Calculated properties

HSE06 hybrid DFT gives a (100)-oriented Cr7V surface in I4/mmm, no. 139 (slab thickness = 10.0 Å) a DOS near E_F (about ±0.2 eV) of 0.599 states/eV per atom. MVS predicts that the (100) surface of Ta4In in C2/m (20.3 Å film) has a DOS near E_F (about ±0.2 eV) of 0.952 states/eV per atom. HSE06 hybrid DFT gives a (100)-oriented CuFeO3SSr2 surface in P4/nmm, no. 129 (slab thickness = 3.8 Å) a DOS near E_F (about ±0.2 eV) of 0.173 states/eV per atom, a spin polarization near the Fermi level of -97.40 % and a largest single-site spin moment (m_max) of 3.856 μ_B. optPBE-vdW predicts that a (10-10)-oriented Al3NbRu6Ti2 surface in P-3m1, no. 164 (slab thickness = 3.7 Å) has a DOS near E_F (about ±0.2 eV) of 1.024 states/eV per atom.